Calculated properties

[DFT (r2SCAN)] Ba-doped, O-deficient tetragonal HfO2 (P42/nmc) with Ba on 3.12% of cation sites and compensating vacancies on 1.56% of O sites, zero pressure, one Hf31BaO63 SQS (remark: not checked against measurements; the tetragonal cell is distorted, and is tetragonal only on average): calculated band-gap energy (counting any defect levels) = 4.82 eV
[DFT (r2SCAN)] nickel monoaluminide (Pm-3m, no. 221), [100] tensile test at a constant confining pressure of 8 GPa, other stresses relaxed, stress and strain measured from the hydrostatically compressed state: bond length d of the most stretched Ni–Ni pair at a tensile strain of 12.5% = 3.174 Å, bond length d of the most stretched Ni–Ni pair at a tensile strain of 15% = 3.245 Å, bond length d of the most stretched Ni–Ni pair at a tensile strain of 17.5% = 3.315 Å, bond length d of the most stretched Ni–Ni pair at a tensile strain of 20% = 3.386 Å, bond length d of the most stretched Ni–Ni pair at a tensile strain of 22.5% = 3.456 Å, bond length d of the most stretched Ni–Ni pair at a tensile strain of 25% = 3.527 Å
[rev-vdW-DF2] bare anatase TiO2(101), ordered monolayer of the sulfonic acid C12H26O3S (R-SO3H → RSO3* + H*, R = dodecyl, H* on a surface anion), 3.45 molecules per nm², 2 per cell (remark: this kind of calculation missed its lab check; such tilts were far too large): average angle between the molecular tails and the surface normal = 51.5 deg
[CCSD(T)//ωB97X-D3(BJ)] the gas-phase dissociative ionization e⁻ + CFCl → CF + Cl⁺ + 2 e⁻: thermodynamic threshold (T = 0 K) = 16.27 eV
[r2SCAN on HSE06 geometries] wurtzite aluminum nitride, substitutional As on the Al site, charge -3, spin 1/2, about C1 symmetry, nucleus: Al with 4 N at 1.86 to 1.90 Å, 4.8 Å from the atom with the most spin (remark: this charge is never the stable one): aluminum-27 nuclear quadrupole coupling eQV_zz/h = -2.77 MHz, local spin population from Voronoi analysis = 0.009 electrons
[rev-vdW-DF2] cyclo[CH(SiCl)CHCHCHCH] adsorbed on Ni/Si-terminated NiSi(010) (axes b < a < c): adsorbate net charge from Bader charge analysis = -1.16 e, work-function difference between the surface with and without the adsorbate, one adsorbate per 1.16 nm² = -0.34 eV, highest unscaled harmonic adsorbate frequency ω_max = 3095 cm^-1
[DFT (r2SCAN)] 3C-SiC (F-43m) with Sb on 3.12% of the C sites (1.5×10²¹ cm⁻³), periodic array of neutral dopants, at the undoped r2SCAN lattice, no spin-orbit coupling (remark: not checked against measurements): band velocity at the Fermi surface normalized to the undoped band's (corrected for the dopant array's band folding) = 1.01, spectral weight of the unfolded band at the Fermi surface = 77 %, Sb character of the band at the Fermi surface = 5.7 %, projected weight of the undoped band on the atom to be replaced, at the Fermi surface = 0.9 %
[transition-state theory on ωB97M-V//PBE0-D3(BJ)] the gas-phase reaction Se(NEt2)2 → Se(NHEt)(NEt2) + C2H4 (remark: not checked against measurements): log10 of the first-order rate coefficient at the high-pressure limit, in s⁻¹, at 200 °C = -17.0, log10 of the first-order rate coefficient at the high-pressure limit, in s⁻¹, at 300 °C = -11.7, log10 of the first-order rate coefficient at the high-pressure limit, in s⁻¹, at 400 °C = -7.9
[PBEsol on rescaled r2SCAN geometries] iridium (Fm-3m, no. 225), interstitial-substitutional C-O pair, with O replacing Ir and displaced from the ideal lattice site,, supercell of 108 sites, d(C–O) = 2.68 Å, no host neighbors in common, CN(C–Ir) = 5, CN(O–Ir) = 3 (remark: not checked against measurements; may include binding to the vacancy beside O; the interaction reaches far, so further shells and periodic images may matter): E_bind (> 0 attractive, < 0 repulsive) = 1.076 eV
[r2SCAN with HSE06 band edges] α-aluminum oxide (R-3c, no. 167), substitutional Si on the O site (remark: a further charge may be stable): most positive stable charge = 6 e, lowest charge state that is stable = -2 e
[rev-vdW-DF2] surface step NO(ads) → N(ads) + O(ads) on C54-phase TiSi2(111) with Si termination (remark: not checked against measurements): reaction energy E_rxn, non-interacting separate adsorbates = -3.05 eV
[HSE06 on r2SCAN geometries] aluminum arsenide (F-43m, no. 216), 90° partial dislocation of Shockley type, Burgers vector 1/6⟨112⟩, line along ⟨110⟩, glide plane (111), core structure: glide set, with the double-period reconstruction, dipole array with cores 20 Å apart (remark: this method missed its lab check): energy of the highest occupied state above the bulk valence band maximum, taken over both cores, for a bulk band gap of 2.09 eV = 0.77 eV, LUMO energy above the bulk valence-band edge, both cores considered, with a bulk bandgap of 2.09 eV = 1.68 eV
[r2SCAN+rVV10//rev-vdW-DF2] CH3C(ads) on Mo(111) (remark: the same calculation in rev-vdW-DF2 missed its lab check): reaction energy of formation from gaseous CH4 and gaseous H2 = 1.23 eV
[B3LYP-D4/C-PCM] the fourth intermediate in the aqueous cleavage of the Si-N bond of Si(OSiH3)2(NH2)-NHSiH3 (a cluster model of silicon oxynitride) by HF2⁻, 3 further explicit waters, etchant at 1 mol/L, associative path; at this point: adduct: silicon–nitrogen separation along the bond to the leaving group = 2.026 Å
[HSE06 on r2SCAN geometries] amorphous InGaZnO4 of low density (4.75 g/cm³), O atom (neighbours Ga at 1.87 Å (which has 4 O), In at 2.14 Å (5 O), In at 2.20 Å (4 O); 3.39 Å from the defect) at an O vacancy holding one H (charge 0; as H on metal; the missing O was bonded to 1 In, 1 Ga and 1 Zn; nearest metals Zn at 1.7 Å, Ga at 1.9 Å, In at 2.8 Å, Ga at 3.2 Å and Zn at 3.7 Å) (remark: not checked against measurements; a learned potential made the glass; it may ionize in a larger cell; this form is never the stable one in HSE06): Fermi contact coupling A_iso of ¹⁷O = -91.0 MHz, ¹⁷O hyperfine principal value (smallest in magnitude) = -84.0 MHz, principal value of A(¹⁷O) with the second-largest magnitude = -85.0 MHz, ¹⁷O hyperfine tensor eigenvalue of greatest magnitude = -105 MHz
[rev-vdW-DF2] isolated C adatom on the bare MgO(100) surface (remark: the same calculation in r2SCAN+rVV10 missed its lab check on barriers; assumes that the spin changes freely along the path): hopping barrier along the easiest diffusion direction = 1.152 eV
[DD-RSH-CAM] zinc-blende aluminum phosphide (F-43m, no. 216), substitutional Mo on the Al site (remark: less sure for a partly filled d or f shell): charge-state transition level (+/0) referenced to the VBM = 1.53 eV, donor ionization energy (+/0) = 0.96 eV, acceptor ionization energy (0/-) = 2.17 eV, charge-state transition level (0/-) under the CBM = 0.32 eV
[DFT (r2SCAN)] α-germanium, substitutional Y dopant, expt. lattice, Q = +1 (remark: such values missed their lab check; one k-point can split like atoms by about 0.3 eV): mean initial-state Ge 2p binding energy shift of 3 atoms at 4.5 Å from the defect centre, relative to the pristine crystal = 0.13 eV
[r2SCAN ΔSCF on r2SCAN+rVV10 geometries] fluorinated m-HfO2(-111) slab with 18.3 F atoms per nm² of surface, surface Hf atom (bonded to 3 O and 3 F, and to N of the adsorbate; 2.2 Å below the adsorbate-free surface's top heavy atom) beside intact adsorbed aniline, areal coverage of 0.76 per square nanometer (remark: its lab check passed, but had no case like this; the surface is metastable, as it has a lower form; a bond of the surface opens; less sure for a transition metal in a compound): Hf 4f7/2 initial-state shift vs. the substrate line = 0.55 eV
[LC-ωPBE-D3(BJ)/SMD//B3LYP-D4] attack of H2SO4(aq) that breaks the Si–N bond of Si(NH2)2F-NHSiH3 (a cluster representing silicon nitride), with 3 extra waters treated explicitly, 1 mol L⁻¹ preassembled etchant, via an associative path other than the lowest path identified (remark: this method missed its lab check; ωB97M-V's Si-N barriers are far below those from measured etch rates): Δ‡G at 25 °C (greatest increase from the reactants or any preceding local minimum) = 42.5 kJ/mol
[DD-r2SCAN] rutile GeO2 (P42/mnm), Mo on Ge's site, in its lowest form at each charge (remark: not checked against measurements): relaxation volume (charge state +2, electron reservoir at the VBM) = 6.5 Å^3, V_rel (q = +2, EF = CBM) = 23.3 Å^3, biaxial strain coefficient of the formation energy ((001) plane, tensile strain positive) in charge state +2, Fermi energy at the valence-band maximum = -143 meV/%, dE_f/dε (uniaxial stress ∥ [100], tensile ε > 0, q = +2, EF = E_VBM) = -38 meV/%
[B3LYP-D4/C-PCM] hydrolysis of the Ti–O bond in the TiO2 cluster model Ti(OH)2F-OTi(OH)3 by H2O in aqueous solution, hydrolyzed in pure water, 3 more waters included explicitly (remark: this method missed its lab check; the metal has fewer neighbors than in many solids, so may react far more easily than its film; the metal may hold too few waters; ωB97M-V's barriers on metals are below measured ones; forms with a further bridge, which can be much lower, were left out): ΔG at 25 °C from the lower to the upper of the two points defining the ωB97M-V barrier = 46.5 kJ/mol
[transition-state theory on r2SCAN+rVV10] bare Ru(0001), tetrakis(dimethylamido)titanium adsorbed on a full inhibitor layer of (dimethylamino)trimethylsilane (bound by SiMe3(NMe2) → SiC5H14N* + ½ H2; 1.9 per nm²), 1.57 nm² cell, gas at 10 Pa (remark: not checked against measurements; with estimated vibrations): common logarithm of the fraction of sites occupied by the intact molecule at equilibrium at 250 °C, disregarding reactions = -9.1
[r2SCAN+rVV10] ferroelectric Pca2_1 HfO2(001) film sandwiched between B-terminated TiB2(0001) electrodes under short-circuit conditions, 8-cation-layer monodomain film, abrupt interfaces, AlB2-type TiB2 electrodes strained to match, cubic fluorite as the polarization reference (remark: not checked against measurements): zero-field OOP polarization of the mid-film geometry (ref. cubic fluorite) = 63.4 μC/cm², mid-film electric displacement = 64.7 μC/cm², out-of-plane strain at the film center relative to bulk with the same in-plane lattice parameters = -0.6 %, average out-of-plane polar off-centering of cations relative to anions in the bulk = 0.29 Å
[DFT (LDA)] Ca-doped wurtzite ZnO with Ca on 25% of cation sites, (0001)-oriented film at 0% biaxial strain, single Zn36Ca12O48 special quasirandom structure, monodomain (remark: not checked against measurements): stress-form piezoelectric constant (e33) = 1.84 C/m², stress-form piezoelectric constant (e31) = -0.65 C/m², stress-form piezoelectric constant (e15) = -0.45 C/m², effective e31 of a clamped film = -2.04 C/m²
[HSE06 on r2SCAN+rVV10 geometries] GaN in the flat-layer P6_3/mmc-type hexagonal structure (planarity imposed), 8.33% of cation sites occupied by La, pinned to the wurtzite polymorph's (0001) surface mesh, biaxial in-plane strain of -2%, cation disorder from a single Ga44La4N48 SQS (remark: not checked against measurements): ΔEv (Ev minus that of the wurtzite film, anion-referenced) = 0.14 eV, conduction-band minimum (CBM) position vs. that of the WZ film, with energies lined up at the anions = -0.47 eV
[PW6B95-D3(BJ)//ωB97X-D3(BJ)] gas-phase protolysis Nb((CH3)3CN)(N(CH3)2)3 + HCOOH → Nb((CH3)3CN)(N(CH3)2)2(HCOO) + HN(CH3)2 (remark: the same calculation in ωB97M-V missed its lab check on transition metals' reaction enthalpies): 298 K reaction enthalpy = -86.5 kJ/mol
[PBEsol (partly with r2SCAN force constants) + T-matrix and Boltzmann transport] carbon (Fd-3m, no. 227), substitutional Ce dopant, neutral charge state (remark: the same calculation in r2SCAN missed its lab check; from a small supercell, whose images affect the defect strongly): lattice contribution to the thermal conductivity at 300 K with 1 × 10¹⁷ defects per cm³ = 2280 W/(m K), kL (300 K, defect conc. 1e18 cm⁻³) = 2090 W/(m K), lattice thermal conductivity at 300 K for a defect concentration of 1 × 10¹⁹ cm⁻³ = 1350 W/(m K), κph (T = 300 K, N_def = 1 × 10²⁰ cm⁻³) = 380 W/(m K)
[ωB97M-V/SMD//B3LYP-D4] rupture of the silicon–oxygen bond of the low-k organosilicate model compound Si(CH3)2F-OSiH3 by the HF2⁻ anion in an aqueous medium, 3 added explicit waters, c(etchant) = 1 mol/L, along the associative path (remark: this method missed its lab check): gas-phase electronic contribution to the activation free energy at 25 °C = -44.4 kJ/mol, continuum solvation contribution to ΔG‡ at 25 °C = 45.2 kJ/mol, ΔZPE term of the free-energy barrier ΔG‡ at 25 °C = 5.4 kJ/mol, thermal enthalpy component of the free energy barrier at 25 °C = 0.1 kJ/mol, activation entropy term −TΔS‡ at 25 °C = 52.9 kJ/mol
[DFT (r2SCAN)] vacancy-compensated Ca-doped Pca2₁ HfO2, Ca on 3.12% of cation sites and vacancies on 1.56% of O sites, (111) epitaxial film, biaxial strain of +2%, alloy modelled by one Hf31CaO63 SQS, spatially uniform switching where the spacer layers turn polar and the polar layers turn into spacers (remark: not checked against measurements): energy of the switched state relative to the initial state, with the dopant sites unchanged = 9.8 meV per formula unit, ferroelectric polarization Ps along c, half of the total reversal 2P_s = 43.4 μC/cm²
[r2SCAN ΔSCF on r2SCAN+rVV10 geometries] clean RuAl(110), Si atom (in C2H6Si; bonded to 2 C, and to 2 Ru of the surface) of reacted SiMe3Cl (split into C2H6Si (on Ru), CH3 (on Ru) and Cl (on Al and Ru)), areal coverage of 1.00 per square nanometer (remark: its lab check passed, but had no case like this; other products may be lower): silicon 2p3/2 electron binding energy below the Fermi level after calibration against a single experimental peak = 99.08 eV
[DFT (r2SCAN)] interstitial O2 molecule in amorphous In-Ga-Zn oxide (In:Ga:Zn = 3:1:2), charge 0, as a triplet O2 molecule, with O bonded to Zn at 2.45 Å, and O bonded to no metal (remark: a learned potential made the glass): d(O–O) = 1.213 Å, highest local vibrational mode frequency of the defect (harmonic, frozen host) = 1516 cm^-1, mean Bader charge on those oxygen atoms = -0.08 e